DFT results

SevenNet-l3i5 (machine-learned potential) gives ordered Na$_{0.8}$Li$_{0.2}$I (R$\bar{3}$m) (under biaxial strain of +2% in the (11$\bar{2}$0) plane) a volume per atom of 34.0 Å^3/atom. GW (G₀W₀@r2SCAN) predicts that Ca$_{3}$Cu$_{2}$Hg$_{2}$P$_{4}$ (P$\bar{3}$m1) (remark: doubtful) has a calculated E$_{g}$^dir of 0.618 eV. WC predicts that Pt2Al3 (P-3m1) has a density of electronic states g(E) within roughly 0.2 eV on either side of the Fermi level of 0.173 states/eV per atom. r2SCAN gives Ti$_{3}$WCu$_{2}$ (P4/mmm) a single-crystal elastic constant C33 of 171.1 GPa, a single-crystal elastic constant C44 of 66.67 GPa, a ν$_{H}$ of 0.360, a polycrystalline longitudinal elastic wave velocity v$_{l}$ of 5.047 km s⁻¹, a polycrystalline transverse sound velocity of 2.363 km s⁻¹ and a θ$_{D}$ from elastic constants of 321.5 K. LAK predicts that YPd2Zn (R-3m) has a density of electronic states g(E) within roughly 0.2 eV on either side of the Fermi level of 0.462 states/eV per atom and an average Fermi velocity of 6.284 10⁵ m/s. r2SCAN+D3(BJ) gives C14H10B2Cl4O4 (P-1) a calculated bandgap energy of 2.96 eV. r2SCAN+rVV10 predicts that LaPb (Pm$\bar{3}$m) has a formation enthalpy of -0.65 eV/atom. rVV10 gives Ne (Fm$\bar{3}$m) (remark: doubtful: two programs disagree under rVV10) a volume per atom of 18.1 Å^3/atom.